First-principles data

Within LAK on r²SCAN geometries, a Ga atom (bonded to 5 O at 1.87 to 2.03 Å) in amorphous indium-gallium oxide (1:5 In:Ga) (quenched sample no. 2, free of defects) (remark: such values missed their lab check; a learned potential made the glass) is found to have a C_Q (e²qQ/h) of ⁷¹Ga of 9.2 MHz.
a pair of neutral H and Mn atoms in vacuum (minimum-energy electronic state among those found) was studied in scalar-relativistic r²SCAN, where its relative energy E_rel of the second-lowest vs. the lowest electronic configuration found at 0.25 Å equals 0.12 eV, its relative energy E_rel of the second-lowest vs. the lowest electronic configuration found at 0.3 Å equals 0.16 eV, its relative energy E_rel of the second-lowest vs. the lowest electronic configuration found at 0.35 Å equals 0.25 eV, its relative energy E_rel of the second-lowest vs. the lowest electronic configuration found at 0.4 Å equals 0.38 eV, its relative energy E_rel of the second-lowest vs. the lowest electronic configuration found at 0.45 Å equals 0.53 eV and its relative energy E_rel of the second-lowest vs. the lowest electronic configuration found at 0.5 Å equals 0.67 eV.
Cleavage fracture along a (0001) sheet of N_i defects in Ru (ruthenium) (space group No. 194) (N areal density 3.95 nm⁻², i.e. 1 per 4 in-plane primitive cells, uncharged cell, interlayer spacing 2.13 Å at the cut) was studied in r2SCAN meta-GGA, where its rigid-body separation energy E_sep at a crack opening of 0.25 Å equals 0.447 J m⁻², its rigid-body separation energy E_sep at a crack opening of 0.45 Å equals 1.132 J m⁻², its rigid-body separation energy E_sep at a crack opening of 0.49 Å equals 1.278 J m⁻², its rigid-body separation energy E_sep at a crack opening of 0.65 Å equals 1.853 J m⁻², its rigid-body separation energy E_sep at a crack opening of 0.9 Å equals 2.656 J m⁻² and its rigid-body separation energy E_sep at a crack opening of 1.4 Å equals 3.743 J m⁻².
Within DFT (PBEsol), adsorbed atomic O on the (111) surface of Cu (space group Fm-3m) (unreconstructed, with the A step (close-packed, with a square microfacet), on the vicinal (557) surface with terraces 12.4 Å wide, one O per 7.6 Å of step, with O at the step, in an fcc hollow, bonded to 2 Cu of the step's foot and 1 Cu of the terrace) (remark: not checked against measurements; on a coarse k-mesh; may be a saddle) is found to have a site energy referenced to the most favourable position at the step of 0.41 eV.